Computed values

[PET-OMAD-S (machine-learned potential)] TiGe3S4Se4, nanosheet (remark: doubtful: the cell and its end members may not have kept one structure): energy of mixing from TiSSe and GeSSe as such sheets = 32.31 meV/atom